Calculated properties

α-FeSi2/silicon(001), with Er segregation by r2SCAN meta-GGA → interface energy 0.60 J/m²